First-principles data

| Compound | Symmetry | Functional | Energy of mixing from In3Al2N4As and In3Al2P4As in the R3m structure [meV/atom] |
|---|---|---|---|
| In3Al2P2N2As | Pm | DFT-r2SCAN | 103.5 |